{"compound": "O vacancy with added H and OH near the interface of amorphous SiO2 on monolayer MoS2", "system": "1.8 Å into the amorphous SiO2 from interface 1", "method": "HSE06+D3(BJ)", "remark": "one site in one model; a lower structure may be missing; not checked against measurements", "binding energy (positive if bound) relative to a free H atom and a free OH radical (charge 0 before and after) [eV]": 8.10, "binding energy (positive if bound) relative to a free H atom and a free OH radical (Fermi level at mid-gap of monolayer MoS2) [eV]": 8.10, "binding energy (positive if bound) relative to a free H atom and a free OH radical (Fermi level at the CBM of monolayer MoS2) [eV]": 8.10}